Rb2CeAg2Se4 in C2/m, #12 | r2SCAN+rVV10 | hole effective mass along [010]: 0.47 m_e | hole mass along the a-axis: 6.5 m_e
Sr2PrPaBi4 in P2/m, #10 | r2SCAN+rVV10 | effective mass of holes at an angle of 11° to [101]: 0.19 m_e | hole effective mass along [010]: 0.40 m_e | effective mass of holes at an angle of 10° to [10−1]: 2.2 m_e